Simulation summary

r2SCAN+rVV10//rev-vdW-DF2 predicts that the reaction Rh(MeCp)(chd)* → Rh(chd)* + (MeCp)* on Rh(211) precovered with 11.2 H per nm² (1.78 nm² cell, chd: 1,3-cyclohexadiene) (remark: the same calculation in rev-vdW-DF2 missed its lab check on clean surfaces' barriers; an adsorbate's ring lies on the surface, and has nearly left its metal; the slab's lower magnetic state isn't used) has an activation barrier from the adsorbed reactant of 0.29 eV.
rev-vdW-DF2 predicts that the reaction Ni(CH2CHCH2)(Cp)* → Ni(CH2CHCH)(Cp)* + H* on Ni/Si-terminated NiSi(111) precovered with 4.3 I per nm² (A = 1.16 nm²) (remark: this method missed its lab check on clean surfaces' barriers; the layer rearranges into a higher form than its reference, and a lower one may exist) has an activation barrier from the adsorbed reactant of 1.05 eV.
rev-vdW-DF2 predicts that the loss of one Si atom from adsorbed SiCH3 to the Pt(111) surface, leaving CH3* and Si* (remark: this method missed its lab check) has an activation barrier from the adsorbed reactant of 1.57 eV.
rev-vdW-DF2 predicts that H<sub>2</sub>O<sub>2</sub>* dissociation to 2 OH* on Ir(111) pre-covered with 9.7 O atoms/nm² (A = 1.03 nm²) (remark: this method missed its lab check on clean surfaces' barriers; the layer rearranges into a higher form than its reference, and a lower one may exist; a structure isn't fully relaxed; the search may have missed a lower arrangement of the layer) has an activation barrier from the adsorbed reactant of 0.21 eV and a reverse activation barrier from the separately adsorbed products of 1.88 eV.
RPBE//rev-vdW-DF2 predicts that Al(CH<sub>2</sub>CHCH<sub>2</sub>)I* dissociation to AlI* + CH<sub>2</sub>CHCH<sub>2</sub>* on NiAl(100)-Al (remark: the saddle has no imaginary mode on a rigid slab; the barrier may be too low, as DFT didn't follow the whole path) has an activation barrier from the adsorbed reactant of 0.28 eV.
RPBE//rev-vdW-DF2 gives the reaction RuF5* → RuF4* + F* on Ru(0001) precovered with 15.7 Zn per nm² (1.02 nm² cell) (remark: an adsorbed state may be short-lived; it may split as it lands) an activation barrier from the adsorbed reactant of 0.37 eV.
optB88-vdW//rev-vdW-DF2 gives the reaction Ru(Me-amd)2(CO)2* → Ru(Me-amd)(CO)2* + Me-amd* on Al-terminated RuAl(100) precovered with 1.9 Me-amd per nm² (1.61 nm² cell, Me-amd: N,N'-dimethylacetamidinate) (remark: the same calculation in rev-vdW-DF2 missed its lab check on clean surfaces' barriers; DFT didn't follow the whole path) an activation barrier from the adsorbed reactant of 0.64 eV.
r2SCAN+rVV10//rev-vdW-DF2 predicts that Al(CH<sub>3</sub>)<sub>2</sub>Cl(ad) → Al(CH<sub>3</sub>)<sub>2</sub>(ad) + Cl(ad) on Al/Rh-terminated RhAl(110) precovered with 11.9 × 10¹⁴ F atoms/cm² (A = 1.01 nm²) (remark: the same calculation in rev-vdW-DF2 missed its lab check on clean surfaces' barriers; the surface itself rearranges; the layer rearranges into a higher form than its reference, and a lower one may exist; an adsorbed state may be short-lived; it may split as it lands; the layer has a lower arrangement that the search missed; may include a further rebuilding of the surface) has an activation barrier from the adsorbed reactant of 0.40 eV.
rev-vdW-DF2 gives the reaction Mo((CH3)3CN)2Cl2* → Mo(CH3C(CH2)(CH3)N)((CH3)3CN)Cl2* + H* on Mo(110) precovered with 11.4 H per nm² (A = 1.75 nm²) (remark: this method missed its lab check on clean surfaces' barriers) an activation barrier from the adsorbed reactant of 0.75 eV, an energy of the transition state relative to the gas-phase reactant of -3.48 eV and an energy of the transition state less that on the clean surface, both relative to the gas of 1.35 eV.
rev-vdW-DF2 gives CH<sub>3</sub>C(CH<sub>2</sub>)OH* dissociating to CH<sub>3</sub>C(CH)OH* + H* on Al/Cu-terminated η2-CuAl(001) (b < c < a) (remark: this method missed its lab check) an activation barrier from the adsorbed reactant of 1.54 eV and an energy of the transition state relative to the gas-phase reactant of -0.17 eV.
r2SCAN+rVV10//rev-vdW-DF2 predicts that the reaction Si2H6* → SiH3SiH2* + H* on Si-terminated CoSi2(111) precovered with 1.3 iPr-amd per nm² (1.49 nm² cell, iPr-amd: N,N'-diisopropylacetamidinate) (remark: the same calculation in rev-vdW-DF2 missed its lab check on clean surfaces' barriers) has an activation barrier from the adsorbed reactant of 0.39 eV, a reverse activation barrier from the separately adsorbed products of 1.73 eV and an energy of the transition state relative to the gas-phase reactant of 0.08 eV.
optB88-vdW//rev-vdW-DF2 predicts that the reaction SiH3N(CH3)2* → SiH2N(CH3)2* + H* on Si-terminated C54-TiSi2(111) precovered with 13.2 F per nm² (1.36 nm² cell) (remark: the same calculation in rev-vdW-DF2 missed its lab check on clean surfaces' barriers; the surface itself rearranges; the layer rearranges into a lower form than its reference; it may split as it lands; the layer has a lower arrangement that the search missed; the barrier may be too high, as the path starts above the reactants' lowest state; counts from the reactant's rearranged layer; the top may be too high, as its layer is in a higher form than the reactant's; the search may have missed a lower arrangement of the layer; may include a further rebuilding of the surface; the layer is metastable) has an activation barrier from the adsorbed reactant of 1.44 eV.
optB88-vdW//rev-vdW-DF2 predicts that the Al(C<sub>2</sub>H<sub>5</sub>)Br<sub>2</sub>* → AlBr<sub>2</sub>* + C<sub>2</sub>H<sub>5</sub>* step on Al-terminated D0₂₃ ZrAl<sub>3</sub>(110) (remark: the same calculation in rev-vdW-DF2 missed its lab check; the saddle is mainly another motion than the bond's breaking) has an activation barrier from the adsorbed reactant of 0.37 eV and an energy of the transition state relative to the gas-phase reactant of -1.72 eV.
r2SCAN+rVV10//rev-vdW-DF2 predicts that the reaction Hf(NH2)Cp2Cl2* → Hf(NH2)Cp2Cl* + Cl* on Hf/N-terminated HfN(100) (remark: the same calculation in rev-vdW-DF2 missed its lab check; an adsorbate's ring lies on the surface, and has nearly left its metal) has an activation barrier from the adsorbed reactant of 0.53 eV.